Simulation summary

r2SCAN and r2SCAN+rVV10 predicts that CdZnSe2 [P3m1] (remark: signs depend on the cell's orientation) has an ionic contribution to the Pockels coefficient r33 of -0.46 pm/V, an ionic contribution to the Pockels coefficient r51 of 0.39 pm/V, an ionic contribution to the Pockels coefficient r13 of 0.17 pm/V and an ionic contribution to the Pockels coefficient r22 of -0.16 pm/V.

r2SCAN gives Zr3WN6 [Cmc21] (remark: signs depend on the cell's orientation) an ionic contribution to the Pockels coefficient r23 of -2.20 pm/V, an ionic contribution to the Pockels coefficient r33 of 1.93 pm/V, an ionic contribution to the Pockels coefficient r42 of -0.63 pm/V, an ionic contribution to the Pockels coefficient r13 of -0.60 pm/V and an ionic contribution to the Pockels coefficient r51 of -0.35 pm/V.